First-principles data

formula & space group & case & method & remark & result \\
\hline
HfZrO4 & Pc & Mg on Hf's site next to interstitial H, polar orthorhombic phase, Hf and Zr in alternate (001) planes, charge -1, C1 symmetry, local vibrational mode: the 2nd highest of 2, a bend or wag of H across its bond to O & DFT (r2SCAN) & - & harmonic vibrational frequency 896 cm^-1 \\
isolated system of one neutral chromium atom and one neutral selenium atom & - & lowest electronic state found & scalar-relativistic r²SCAN & - & E(HOMO) at a distance of 2 Å -4.54 eV \\
amorphous indium gallium zinc oxide with an atomic ratio of In:Ga:Zn = 3:1:2 & - & O atom (bonded to 3 In and 1 Ga; to 2 In and 2 Ga without the defect; 3.56 Å from the defect) at interstitial H (charge -1; as H on metal; nearest metals Zn at 1.7 Å, Zn at 1.7 Å, In at 3.0 Å, In at 3.2 Å and Ga at 3.3 Å) & DFT (r2SCAN) & not checked against measurements; a learned potential made the glass; the structure isn't a minimum in HSE06; usually not the lowest form at this charge; includes a lasting rearrangement of the glass; without the cell's charged background, about 0.2 eV higher per unit of positive charge; with the core hole its sign may differ & initial-state contribution to the O 1s binding energy shift from the average over O atoms in the defect-free film -0.17 eV; initial-state oxygen 1s core-electron binding energy minus that of the same atom without the defect -0.28 eV \\
Cu_4 on bare Si(100)-p(2×2) featuring buckled surface dimers, no passivation & - & unreacted with the surface & r²SCAN+rVV10 & this method missed its lab check; an atom lies within the surface & energy of the heaped or upright form less the flat-lying form 0.53 eV \\
α-cristobalite SiO2(101) with 4.9 single silanols per nm² & - & etch step (*O)2TiF2 + HF(g) + H2O(g) → (*O)TiF3 + *OH + H2O(g) (HF breaking the Ti-O back bond, with H2O as the proton's relay; once the site has reacted with 1 HF; Ti in place of the reacting Si atom; the site also has a dative bond to *OH), 1.63 nm² cell & HSE06-D3(BJ)//r²SCAN+rVV10 & r2SCAN+rVV10 missed its lab check on barriers & ΔE‡ relative to the adsorbed reactants 0.65 eV; ΔE‡ measured from the separated reactants -0.61 eV; transition-state energy relative to the adsorbed products 0.20 eV; overall reaction barrier, taken as the greatest climb from any state to a later one on the energy profile including desorption 0.91 eV \\
aqueous cleavage of the Si-Si bond of SiH3-SiH3 (a cluster model of silicon) by HF with acetic acid & - & 3 further explicit waters, etchant at 1 mol/L, its parts already together, direct path with no adduct & ωB97M-V/SMD//B3LYP-D4 & this method missed its lab check & ΔG(separated reactants → reactant complex) at 25 °C 28.7 kJ/mol; activation free energy with respect to the isolated reactants at 25 °C (Si–Si scission with Si–F formation and 4 H transfers) 103.1 kJ/mol; ΔG_PC relative to isolated reactants (T = 25 °C) -65.0 kJ/mol \\
bare Mo(110) & - & reaction Mo(PhEt)2 → C16H19Mo* + H* (by C-H scission; Mo(PhEt)2 = bis(ethylbenzene)molybdenum), 1.12 nm² cell, gas at 10 Pa & transition-state theory on r²SCAN+rVV10 & this method missed its lab check on sticking probabilities; a lower path may exist; a structure isn't fully relaxed; crowded by its periodic images & log10 of the reaction probability at 250 °C 0.0 \\
anatase TiO2 & I41/amd & interstitial Cu, in the lowest form on its migration path & DFT (r2SCAN) & the supercell may bias an open shell's anisotropy; not checked against measurements & lowest diagonal component of the elastic dipole tensor in its principal axes, for charge state +2 and a Fermi level at the valence band edge (positive if it swells the crystal) 7.4 eV; median eigenvalue of P_ij for q = +2 and E_F = E_v (positive = lattice expansion) 12.3 eV; maximum eigenvalue of the elastic dipole tensor P_ij for q = +2 and E_F = E_VBM (positive = expansive) 12.3 eV \\
hexagonal Re3N & P-6m2 & r2SCAN structure & PBEsol + Boltzmann transport with a constant mean free path & the same calculation in r2SCAN missed its lab check & low-field Hall coefficient R_0 for H ∥ a at T = 295 K 0.226 ×10⁻¹⁰ m³/C; low-field ordinary Hall coefficient R_H at 295 K for B ∥ c -1.93 ×10⁻¹⁰ m³/C; ordinary Hall coefficient R_0 in the weak-field limit at 295 K, averaged over directions (negative for electron-like carriers) -0.493 ×10⁻¹⁰ m³/C \\
Al & Fm-3m & in shear on (001) along [100], other stresses relaxed & DFT (r2SCAN) & past the first instability in r2SCAN & lowest phonon frequency at 17.5% shear strain (small-supercell wavevectors, translational modes excluded, negative if imaginary) 0.34 THz \\
a-InGaZnO4 (low density, 4.75 g/cc) & - & Zn atom (bonded to 4 O at 1.91 to 2.03 Å), defect-free, quenched sample 7 & HSE06 on r²SCAN geometries & such values missed their lab check; a learned potential made the glass & ⁶⁷Zn quadrupolar coupling constant C_Q 31.1 MHz \\
polar Pca2₁ phase of Hf0.5Zr0.5O2 with 3.12 cat.% Ga and 3.12 cat.% Ta & - & stress-free, one quasi-random Hf15Zr15GaTaO64 cell & hybrid DFT (HSE06) & not checked against measurements & tr(ε_∞)/3 4.56 \\
N in place of one Co atom in the top plane of the ferromagnetic Co(0001) surface & - & N relaxes off the site & BEEF-vdW on rescaled rev-vdW-DF2 geometries & the same calculation in rev-vdW-DF2 missed its lab check on pure metals; metastable, as the impurity lies lower away from the site & N_Co defect formation energy with chemical potentials from gas-phase NH3 minus 3/2 H2 for N and the ferromagnetic elemental solid for Co 2.13 eV; energy of the impurity at this site relative to the same kind of site 4.0 Å deep (negative means more stable here) -0.88 eV \\
NaCl-type AlN with zinc substituting for 18.8% of the cations and charge-balancing vacancies at 6.25% of the nitrogen positions & - & stress-free, one quasi-random Al39Zn9N45 cell & DFT (LDA) & not checked against measurements & a-axis length 4.071 Å \\
gaseous TeH(vinyl) & - & name: hydrido(vinyl)tellurium & ωB97M-V//ωB97X-D3(BJ) & the ion is at best metastable & Te 5p AO contribution to the excess-electron MO (optimized anion) 33 %; H 1s AO contribution to the excess-electron MO (optimized anion) 25 %; C 2p AO contribution to the excess-electron MO (optimized anion) 21 %; Te 5s AO contribution to the excess-electron MO (optimized anion) 8 %; C 2s AO contribution to the excess-electron MO (optimized anion) 6 %; fraction of the relaxed anion's excess-electron orbital outside the occupied free-atom shells 7 % \\
hydroxylated bixbyite Y2O3(111) substrate with 3.1 × 10¹⁴ bridging OH groups/cm² & - & surface Y atom (bonded to 5 O, and to N of the adsorbate; 1.1 Å below the adsorbate-free surface's top heavy atom) beside the adsorbed product of the step OH* + aniline → NHPh* + H2O, coverage 0.52 per nm² & r²SCAN ΔSCF on r²SCAN+rVV10 geometries & its lab check passed, but had no case like this; its calibration, in a metal, may not carry over; the product may have lower forms; less sure for a transition metal in a compound & Y 3d5/2 core-level binding energy (CLBE, from the surface's pre-adsorption vacuum level, aligned to one measured peak) 160.26 eV \\
bare Ru(0001) surface & - & TiBr4 adsorbed, 1.01 nm² cell & r²SCAN+rVV10 & the adsorbed molecule has a nearly broken bond & molecular E_ads, negative for exothermic adsorption -4.45 eV \\
AlN(10-10), with one NH2 on each top Al and one H on each top N & - & band of the bend of NH bonded to three Al (the 2nd highest in wavenumber of 3 such; one mode per cell) at the reacting site after the step N-H* + HfCl4 → N-HfCl3* + HCl, 0.9 nm² cell & HSE06-D3(BJ) & not checked against measurements; the product may have lower forms & integrated IR absorption intensity per cell, polarised along the surface normal 11 km/mol \\
GaAs & - & Au on the Ga site (Au(Ga)) & DD-RSH-CAM & a further charge may be stable & upper limit of the stable charge-state range 0.00 e; q_min (lowest stable charge state) -2 e \\
single Zn atom on freestanding 1H-MoS2 monolayer with two adjacent S column vacancies (four S atoms missing) & - & - & rev-vdW-DF2 on r²SCAN+rVV10 geometries & the same calculation in r2SCAN+rVV10 missed its lab check & binding energy at the most stable site, relative to the free atom (positive = bound) 0.85 eV; E_TS (through-sheet penetration, free atom = 0) 1.01 eV; most favourable site energy, adatom on the perfect sheet taken as zero -0.70 eV; saddle-point energy for permeation through the sheet, relative to an adatom on the pristine sheet 1.16 eV \\
wurtzite GaN with Li on 12.5% of the cation sites and Ti on 25% of the cation sites & - & stress-free, one quasi-random Ga30Ti12Li6N48 cell, single domain & DFT (PBEsol) & not checked against measurements & 31 component of the piezoelectric stress tensor e -0.40 C m⁻²; 15 component of the piezoelectric stress tensor e -0.15 C m⁻²; e31,eff of a substrate-clamped thin film -1.01 C m⁻² \\
the gas-phase dissociative electron attachment e⁻ + RuCpEt(CO) → RuCpEt⁻ + CO & - & - & r²SCAN-D4//ωB97X-D3(BJ) & not checked against measurements & thermochemical threshold at 0 K 2.08 eV \\
aqueous half-reaction [Mn(OH)(H2O)5]²⁺ + e⁻ ⇌ [Mn(OH)(H2O)5]⁺ & - & - & ωB97M-V/C-PCM//B3LYP-D4 with no outer waters and a literature proton hydration energy & the same calculation in ωB97M-V/SMD missed its lab check & standard electrode potential relative to the standard hydrogen electrode (SHE) 1.53 V \\
polar orthorhombic (Pca21) ZrO2 & - & clamped to the polar phase's (001) plane at +2% biaxial strain, in its own lowest orientation & r²SCAN+rVV10 & - & effective coordination number around Zr 6.6; mean bond length at Zr sites 2.155 Å; effective coordination number around O 3.4; mean bond length at O sites 2.154 Å \\